With RPBE, we obtain for H at the Σ13 (431)[-111] symmetric tilt grain boundary in bcc Mo (0.99 solute atoms per nm²) (remark: the same calculation in r2SCAN missed its lab check) a segregation energy from its most stable site in bulk Mo (negative if bound) (most stable site) of -0.73 eV.